Simulation summary

| crystal | method | density of electronic states g(E) within roughly 0.2 eV on either side of the Fermi level [states/eV per atom] |
|---|---|---|
| hexagonal close-packed Ir | rSCAN | 1.158 |